{"formula": "fresnoite-type Rb2V3O8", "xc": "r²SCAN+U, for one domain at 0 K", "size of the longitudinal piezoelectric coefficient d along c [pC/N]": 9.3}